At the MS2 level, MoPt2-type VNi$_2$ (-1.5% biaxial strain in the (100) plane) (remark: doubtful: the average over energy may be far from the value at the Fermi level itself, and can even change the other way) shows a density of electronic states g(E) within roughly 0.2 eV on either side of the Fermi level of 0.870 states/eV per atom.

At the PET-OMat-S (machine-learned potential) level, ZrSi5N8 [R-3m] shows a polycrystalline shear modulus in the Voigt-Reuss-Hill approximation of 184.7 GPa, a Young's modulus (Voigt–Reuss–Hill average) of 440.6 GPa, an elastic modulus C$_{11}$ of 541.2 GPa, an elastic modulus C$_{12}$ of 111.3 GPa, an elastic modulus C$_{13}$ of 103.7 GPa and an elastic modulus C$_{33}$ of 440.5 GPa.